Simulation summary

| Compound | Space group | Theory | Barycentre of the filled part of the Se 4p band referenced to the Fermi energy [eV] |
|---|---|---|---|
| AgSb₄Se₇ | P3̄m1 | r2SCAN+rVV10 | -3.10 |